compound & symmetry & theory & result \\
\hline
Mg3Ag4Sn2 & C2/m & DFT-r2SCAN & unscreened plasma frequency 5.00 eV; Fermi-surface rms average of v_F 9.09 ×10⁵ m/s; ρ_0 × λ 18.6 ×10⁻¹⁶ Ω m²; min. plasma freq. 4.67 eV; ħω_p (max) 5.22 eV; electrical resistivity times electron mean free path (ρ·λ) for transport along the best axis 17.1 ×10⁻¹⁶ Ω m² \\
NbRh2Au & Pmmn & DFT-r2SCAN & unscreened plasma frequency 3.65 eV; Fermi-surface rms average of v_F 3.61 ×10⁵ m/s; ρ_0 × λ 14.7 ×10⁻¹⁶ Ω m²; min. plasma freq. 3.01 eV; ħω_p (max) 4.11 eV; electrical resistivity times electron mean free path (ρ·λ) for transport along the best axis 11.4 ×10⁻¹⁶ Ω m² \\
Sc₃CS₂ & #12 & DFT-r2SCAN & unscreened plasma frequency 3.94 eV; Fermi-surface rms average of v_F 5.58 ×10⁵ m/s; ρ_0 × λ 18.3 ×10⁻¹⁶ Ω m²; min. plasma freq. 3.35 eV; ħω_p (max) 4.26 eV; electrical resistivity times electron mean free path (ρ·λ) for transport along the best axis 16.1 ×10⁻¹⁶ Ω m² \\
ZnAu₃La₃ & #12 & DFT-r2SCAN & unscreened plasma frequency 2.89 eV; Fermi-surface rms average of v_F 3.17 ×10⁵ m/s; ρ_0 × λ 20.2 ×10⁻¹⁶ Ω m²; min. plasma freq. 2.58 eV; ħω_p (max) 3.35 eV; electrical resistivity times electron mean free path (ρ·λ) for transport along the best axis 15.0 ×10⁻¹⁶ Ω m² \\
SnIn₂ & #166 & DFT-r2SCAN & unscreened plasma frequency 8.11 eV; Fermi-surface rms average of v_F 13.3 ×10⁵ m/s; ρ_0 × λ 10.6 ×10⁻¹⁶ Ω m²; min. plasma freq. 7.19 eV; ħω_p (max) 8.53 eV; electrical resistivity times electron mean free path (ρ·λ) for transport along the best axis 9.88 ×10⁻¹⁶ Ω m² \\
NaIn2PaTe4 & P2/m & r2SCAN+rVV10 & unscreened plasma frequency 1.62 eV; Fermi-surface rms average of v_F 2.80 ×10⁵ m/s; ρ_0 × λ 57.9 ×10⁻¹⁶ Ω m²; min. plasma freq. 0.31 eV; ħω_p (max) 2.14 eV; electrical resistivity times electron mean free path (ρ·λ) for transport along the best axis 33.6 ×10⁻¹⁶ Ω m² \\
Pt₉Sc₂Ba & #166 & DFT-r2SCAN & unscreened plasma frequency 3.44 eV; Fermi-surface rms average of v_F 3.18 ×10⁵ m/s; ρ_0 × λ 14.6 ×10⁻¹⁶ Ω m²; min. plasma freq. 2.48 eV; ħω_p (max) 3.82 eV; electrical resistivity times electron mean free path (ρ·λ) for transport along the best axis 12.1 ×10⁻¹⁶ Ω m² \\
Au₃Pd₂Ca₄ & #164 & DFT-r2SCAN & unscreened plasma frequency 3.80 eV; Fermi-surface rms average of v_F 5.82 ×10⁵ m/s; ρ_0 × λ 20.8 ×10⁻¹⁶ Ω m²; min. plasma freq. 3.67 eV; ħω_p (max) 3.87 eV; electrical resistivity times electron mean free path (ρ·λ) for transport along the best axis 19.9 ×10⁻¹⁶ Ω m² \\
In₃W₂Ti₄C₃ & #15 & DFT-r2SCAN & unscreened plasma frequency 2.72 eV; Fermi-surface rms average of v_F 3.29 ×10⁵ m/s; ρ_0 × λ 23.9 ×10⁻¹⁶ Ω m²; min. plasma freq. 1.76 eV; ħω_p (max) 3.14 eV; electrical resistivity times electron mean free path (ρ·λ) for transport along the best axis 18.5 ×10⁻¹⁶ Ω m² \\
Ga₂Au₈Ca & #12 & DFT-r2SCAN & unscreened plasma frequency 5.27 eV; Fermi-surface rms average of v_F 8.76 ×10⁵ m/s; ρ_0 × λ 16.7 ×10⁻¹⁶ Ω m²; min. plasma freq. 4.79 eV; ħω_p (max) 5.69 eV; electrical resistivity times electron mean free path (ρ·λ) for transport along the best axis 14.7 ×10⁻¹⁶ Ω m² \\
Ba2LaRh4Sb3 & P-4m2 & DFT-r2SCAN & unscreened plasma frequency 2.55 eV; Fermi-surface rms average of v_F 3.41 ×10⁵ m/s; ρ_0 × λ 28.8 ×10⁻¹⁶ Ω m²; min. plasma freq. 1.64 eV; ħω_p (max) 2.90 eV; electrical resistivity times electron mean free path (ρ·λ) for transport along the best axis 22.4 ×10⁻¹⁶ Ω m² \\
Sn₂Rh₄Sr & #136 & DFT-r2SCAN & unscreened plasma frequency 3.24 eV; Fermi-surface rms average of v_F 4.27 ×10⁵ m/s; ρ_0 × λ 21.2 ×10⁻¹⁶ Ω m²; min. plasma freq. 2.92 eV; ħω_p (max) 3.81 eV; electrical resistivity times electron mean free path (ρ·λ) for transport along the best axis 16.0 ×10⁻¹⁶ Ω m² \\
Au8ZnGa2 & P-1 & DFT-r2SCAN & unscreened plasma frequency 5.77 eV; Fermi-surface rms average of v_F 10.0 ×10⁵ m/s; ρ_0 × λ 15.6 ×10⁻¹⁶ Ω m²; min. plasma freq. 5.42 eV; ħω_p (max) 6.03 eV; electrical resistivity times electron mean free path (ρ·λ) for transport along the best axis 14.6 ×10⁻¹⁶ Ω m² \\
Zn₂Ir₂B & #63 & DFT-r2SCAN & unscreened plasma frequency 3.45 eV; Fermi-surface rms average of v_F 4.90 ×10⁵ m/s; ρ_0 × λ 21.5 ×10⁻¹⁶ Ω m²; min. plasma freq. 1.71 eV; ħω_p (max) 4.48 eV; electrical resistivity times electron mean free path (ρ·λ) for transport along the best axis 12.8 ×10⁻¹⁶ Ω m² \\
Zr₂Sc₆La & #187 & DFT-r2SCAN & unscreened plasma frequency 2.72 eV; Fermi-surface rms average of v_F 2.56 ×10⁵ m/s; ρ_0 × λ 18.5 ×10⁻¹⁶ Ω m²; min. plasma freq. 0.96 eV; ħω_p (max) 3.26 eV; electrical resistivity times electron mean free path (ρ·λ) for transport along the best axis 13.1 ×10⁻¹⁶ Ω m² \\
Ni₉FeCr₂ & #123 & DFT-r2SCAN & unscreened plasma frequency 3.60 eV; Fermi-surface rms average of v_F 2.38 ×10⁵ m/s; ρ_0 × λ 10.8 ×10⁻¹⁶ Ω m²; min. plasma freq. 2.98 eV; ħω_p (max) 3.87 eV; electrical resistivity times electron mean free path (ρ·λ) for transport along the best axis 9.44 ×10⁻¹⁶ Ω m² \\
Cd₂Y & #191 & DFT-r2SCAN & unscreened plasma frequency 5.15 eV; Fermi-surface rms average of v_F 6.35 ×10⁵ m/s; ρ_0 × λ 12.6 ×10⁻¹⁶ Ω m²; min. plasma freq. 4.56 eV; ħω_p (max) 6.16 eV; electrical resistivity times electron mean free path (ρ·λ) for transport along the best axis 8.70 ×10⁻¹⁶ Ω m² \\
BiIn₅Mg₆ & #65 & DFT-r2SCAN & unscreened plasma frequency 7.72 eV; Fermi-surface rms average of v_F 11.9 ×10⁵ m/s; ρ_0 × λ 10.2 ×10⁻¹⁶ Ω m²; min. plasma freq. 7.03 eV; ħω_p (max) 8.04 eV; electrical resistivity times electron mean free path (ρ·λ) for transport along the best axis 9.42 ×10⁻¹⁶ Ω m² \\
Zn₄Pt₄La₃ & #71 & DFT-r2SCAN & unscreened plasma frequency 3.60 eV; Fermi-surface rms average of v_F 4.59 ×10⁵ m/s; ρ_0 × λ 18.4 ×10⁻¹⁶ Ω m²; min. plasma freq. 2.75 eV; ħω_p (max) 4.33 eV; electrical resistivity times electron mean free path (ρ·λ) for transport along the best axis 13.3 ×10⁻¹⁶ Ω m² \\
RhNi₂Ge & #69 & DFT-r2SCAN & unscreened plasma frequency 2.60 eV; Fermi-surface rms average of v_F 2.51 ×10⁵ m/s; ρ_0 × λ 20.4 ×10⁻¹⁶ Ω m²; min. plasma freq. 2.07 eV; ħω_p (max) 2.90 eV; electrical resistivity times electron mean free path (ρ·λ) for transport along the best axis 16.5 ×10⁻¹⁶ Ω m² \\
In₂ZnSr₃Ba₃ & #189 & DFT-r2SCAN & unscreened plasma frequency 2.05 eV; Fermi-surface rms average of v_F 2.68 ×10⁵ m/s; ρ_0 × λ 35.7 ×10⁻¹⁶ Ω m²; min. plasma freq. 1.45 eV; ħω_p (max) 2.89 eV; electrical resistivity times electron mean free path (ρ·λ) for transport along the best axis 21.4 ×10⁻¹⁶ Ω m² \\
Sc₄SbTe₄ & #12 & r2SCAN+rVV10 & unscreened plasma frequency 2.72 eV; Fermi-surface rms average of v_F 5.13 ×10⁵ m/s; ρ_0 × λ 34.7 ×10⁻¹⁶ Ω m²; min. plasma freq. 2.35 eV; ħω_p (max) 3.01 eV; electrical resistivity times electron mean free path (ρ·λ) for transport along the best axis 28.5 ×10⁻¹⁶ Ω m² \\
Al₉Pd₂Y₃ & #71 & DFT-r2SCAN & unscreened plasma frequency 2.98 eV; Fermi-surface rms average of v_F 4.61 ×10⁵ m/s; ρ_0 × λ 28.4 ×10⁻¹⁶ Ω m²; min. plasma freq. 2.49 eV; ħω_p (max) 3.27 eV; electrical resistivity times electron mean free path (ρ·λ) for transport along the best axis 20.9 ×10⁻¹⁶ Ω m² \\
ordered Hf₀.₅Zr₀.₅Si₂ & #38 & DFT-r2SCAN & unscreened plasma frequency 3.81 eV; Fermi-surface rms average of v_F 6.62 ×10⁵ m/s; ρ_0 × λ 23.8 ×10⁻¹⁶ Ω m²; min. plasma freq. 2.64 eV; ħω_p (max) 4.48 eV; electrical resistivity times electron mean free path (ρ·λ) for transport along the best axis 17.8 ×10⁻¹⁶ Ω m² \\
AlGaPt & #216 & DFT-r2SCAN & unscreened plasma frequency 8.39 eV; Fermi-surface rms average of v_F 11.3 ×10⁵ m/s; ρ_0 × λ 8.15 ×10⁻¹⁶ Ω m² \\
Ba5Ag2Zn & I4/mcm & DFT-r2SCAN & unscreened plasma frequency 1.66 eV; Fermi-surface rms average of v_F 2.53 ×10⁵ m/s; ρ_0 × λ 49.0 ×10⁻¹⁶ Ω m²; min. plasma freq. 1.56 eV; ħω_p (max) 1.71 eV; electrical resistivity times electron mean free path (ρ·λ) for transport along the best axis 46.7 ×10⁻¹⁶ Ω m² \\
Ru₅VTi₄ & #123 & DFT-r2SCAN & unscreened plasma frequency 3.47 eV; Fermi-surface rms average of v_F 4.42 ×10⁵ m/s; ρ_0 × λ 20.8 ×10⁻¹⁶ Ω m²; min. plasma freq. 3.04 eV; ħω_p (max) 3.67 eV; electrical resistivity times electron mean free path (ρ·λ) for transport along the best axis 17.9 ×10⁻¹⁶ Ω m² \\
Ba2Zn4Ga3Ge & P-4m2 & DFT-r2SCAN & unscreened plasma frequency 4.61 eV; Fermi-surface rms average of v_F 6.37 ×10⁵ m/s; ρ_0 × λ 15.4 ×10⁻¹⁶ Ω m²; min. plasma freq. 3.26 eV; ħω_p (max) 5.16 eV; electrical resistivity times electron mean free path (ρ·λ) for transport along the best axis 12.3 ×10⁻¹⁶ Ω m² \\
CrSbSe2 & R-3m & DFT-r2SCAN & unscreened plasma frequency 4.43 eV; Fermi-surface rms average of v_F 10.3 ×10⁵ m/s; ρ_0 × λ 25.9 ×10⁻¹⁶ Ω m²; min. plasma freq. 1.40 eV; ħω_p (max) 5.34 eV; electrical resistivity times electron mean free path (ρ·λ) for transport along the best axis 17.9 ×10⁻¹⁶ Ω m² \\
Au₅CuSi & #123 & DFT-r2SCAN & unscreened plasma frequency 7.37 eV; Fermi-surface rms average of v_F 10.5 ×10⁵ m/s; ρ_0 × λ 9.99 ×10⁻¹⁶ Ω m²; min. plasma freq. 7.16 eV; ħω_p (max) 7.47 eV; electrical resistivity times electron mean free path (ρ·λ) for transport along the best axis 9.55 ×10⁻¹⁶ Ω m² \\
HfZrP2 & P-3m1 & DFT-r2SCAN & unscreened plasma frequency 3.20 eV; Fermi-surface rms average of v_F 4.91 ×10⁵ m/s; ρ_0 × λ 26.1 ×10⁻¹⁶ Ω m²; min. plasma freq. 2.38 eV; ħω_p (max) 3.54 eV; electrical resistivity times electron mean free path (ρ·λ) for transport along the best axis 22.1 ×10⁻¹⁶ Ω m² \\
Hf2PtP2 & P63/mmc & DFT-r2SCAN & unscreened plasma frequency 2.82 eV; Fermi-surface rms average of v_F 4.98 ×10⁵ m/s; ρ_0 × λ 36.0 ×10⁻¹⁶ Ω m²; min. plasma freq. 2.70 eV; ħω_p (max) 2.87 eV; electrical resistivity times electron mean free path (ρ·λ) for transport along the best axis 34.2 ×10⁻¹⁶ Ω m² \\